DFT results

1. V2RuIr [P21/m, monoclinic]: r²SCAN formation energy -0.45 eV per atom
2. YRhIn2 [Cmcm, orthorhombic]: r²SCAN formation energy -0.73 eV per atom
3. RhPt5 [Cmmm]: r²SCAN formation energy -0.01 eV per atom
4. PuTeO5 [Pbcm]: r²SCAN+rVV10 formation energy -2.09 eV per atom
5. Sr3Pt4Ge4 [Immm, orthorhombic]: r²SCAN formation energy -0.90 eV per atom
6. KSrInTe3 [Cmcm, orthorhombic]: r²SCAN+rVV10 formation energy -1.21 eV per atom
7. Na2RuO4 [P21/c, monoclinic]: r²SCAN formation energy -1.47 eV per atom
8. Er2FeSi2 [C2/m, monoclinic]: r²SCAN formation energy -0.72 eV per atom
9. K3Ca2NpO6 [C2/m]: r²SCAN formation energy -2.74 eV per atom
10. La2PdTe3 [Pnma, orthorhombic]: r²SCAN+rVV10 formation energy -1.61 eV per atom
11. V2MoSi6 [C222]: r²SCAN formation energy -0.46 eV per atom
12. ordered In0.5Al0.5 [P21/m, monoclinic]: r²SCAN formation energy 0.11 eV per atom